Simulation summary

Q: What does PBEsol give for Bi2Hf3Sb (space group Cmcm)?
A: The mean density of states in a window of roughly ±0.4 eV centred on EF is 0.497 states/eV per atom, the shear modulus (VRH average) is 60.23 GPa, the VRH Young's modulus is 151.3 GPa, the Poisson's ratio (Hill) is 0.256, the longitudinal sound velocity vl (polycrystalline) is 3.796 km/s and the S-wave velocity of the polycrystalline material is 2.173 km/s.

Q: What does BEEF-vdW give for YSc2Hf3N6 (space group C2/m) (+3% biaxial strain in the (010) plane)?
A: The mean density of states in a window of roughly ±0.4 eV centred on EF is 0.262 states/eV per atom.

Q: What does PBEsol give for holmium monoselenide (HoSe) (space group I4/mmm) (+3% uniaxial strain along [100], other dimensions held) (remark: doubtful)?
A: The mean density of states in a window of roughly ±0.4 eV centred on EF is 2.784 states/eV per atom and the E_strained − E_unstrained is -15.21 meV per atom.

Q: What does AM05 give for RuCa3S6 (space group R-3c)?
A: The mean density of states in a window of roughly ±0.4 eV centred on EF is 0.661 states/eV per atom.

Task: estimate the WC result for Ni3Fe8Mn (space group Pmmm).
Answer: mean density of states in a window of roughly ±0.4 eV centred on EF 1.133 states/eV per atom, electron spin polarization in an energy window around EF -29.34 % and maximum local spin moment 2.818 μB

Q: What does r2SCAN give for Mn4TaTi3 (space group Fmmm)?
A: The mean density of states in a window of roughly ±0.4 eV centred on EF is 1.044 states/eV per atom.

Task: estimate the r2SCAN result for GaAlFe2Cr4 (space group Pmmn).
Answer: mean density of states in a window of roughly ±0.4 eV centred on EF 0.727 states/eV per atom

Q: What does EV93 give for CaUSi4 (space group Cm) (remark: not the ground state)?
A: The mean density of states in a window of roughly ±0.4 eV centred on EF is 1.024 states/eV per atom, the electron spin polarization in an energy window around EF is 39.83 % and the maximum local spin moment is 2.189 μB.

Task: estimate the rSCAN result for Ag3Sr2BaO6 (space group C2/m).
Answer: mean density of states in a window of roughly ±0.4 eV centred on EF 0.155 states/eV per atom

Task: estimate the v2-sregTM result for FeCrTa2 (space group P42/mmc).
Answer: mean density of states in a window of roughly ±0.4 eV centred on EF 0.691 states/eV per atom, electron spin polarization in an energy window around EF 26.28 % and maximum local spin moment 0.749 μB

Task: estimate the mBEEF result for NbZr2HfSe8 (space group I4/mmm).
Answer: mean density of states in a window of roughly ±0.4 eV centred on EF 0.575 states/eV per atom

Task: estimate the PBEsol result for Pb2MgCaP4 (space group Ama2).
Answer: mean density of states in a window of roughly ±0.4 eV centred on EF 0.280 states/eV per atom and relative energy E_rel (reference: I-4 ordering) 52.22 meV per atom

Task: estimate the r2SCAN result for AgSbH6 (space group I4/mmm).
Answer: mean density of states in a window of roughly ±0.4 eV centred on EF 0.120 states/eV per atom

Task: estimate the LDA result for In2Cu5 (space group Cccm).
Answer: mean density of states in a window of roughly ±0.4 eV centred on EF 0.316 states/eV per atom

Q: What does AM05 give for GaCr (space group Pm-3m) (-0.8% uniaxial strain along [111])?
A: The mean density of states in a window of roughly ±0.4 eV centred on EF is 0.976 states/eV per atom and the maximum local spin moment is 2.818 μB.

Q: What does BEEF-vdW give for InNi12Si3 (space group P4/mmm)?
A: The mean density of states in a window of roughly ±0.4 eV centred on EF is 0.900 states/eV per atom.

Task: estimate the GFN1-xTB (tight binding) result for niobium diselenide (NbSe2) (space group P63/mmc) (-3% uniaxial strain along [1-100]).
Answer: mean density of states in a window of roughly ±0.4 eV centred on EF 0.986 states/eV per atom, E_strained − E_unstrained 2.858 meV per atom and uniaxial stress (+ tensile, − compressive) -1.865 GPa

Task: estimate the PBEsol result for Ga2Mn2Si (space group P-3m1) (spins ferromagnetic).
Answer: mean density of states in a window of roughly ±0.4 eV centred on EF 0.622 states/eV per atom, electron spin polarization in an energy window around EF 11.39 % and maximum local spin moment 1.739 μB

Task: estimate the BEEF-vdW result for SnNb3Te6 (space group P6322).
Answer: mean density of states in a window of roughly ±0.4 eV centred on EF 0.522 states/eV per atom

Q: What does vdW-DF-C09 give for Ni5Au3 (space group I-4m2) (no spin)?
A: The mean density of states in a window of roughly ±0.4 eV centred on EF is 2.000 states/eV per atom.

Task: estimate the LDA result for RhCo3Ni2Ga6 (space group I4/mmm) (on the lattice of RhCo3Ni2Al6).
Answer: mean density of states in a window of roughly ±0.4 eV centred on EF 0.613 states/eV per atom

Task: estimate the OFR2 result for AuLiNaF6 (space group P-31c) (on the lattice of NaLiCuF6) (remark: doubtful: the average over energy may be far from the value at the Fermi level itself, and can even change the other way).
Answer: mean density of states in a window of roughly ±0.4 eV centred on EF 0.607 states/eV per atom

Q: What does PBEsol give for Co6HfGe6 (space group P6/mmm) (-1.6% biaxial strain in the (10-10) plane)?
A: The mean density of states in a window of roughly ±0.4 eV centred on EF is 0.672 states/eV per atom, the E_strained − E_unstrained is 9.149 meV per atom and the direction-averaged in-plane stress σip (positive for tension) is -7.414 GPa.

Task: estimate the PBEsol result for Ga3NAs2 (space group P3m1) (on the lattice of Ga3NP2).
Answer: mean density of states in a window of roughly ±0.4 eV centred on EF 0.087 states/eV per atom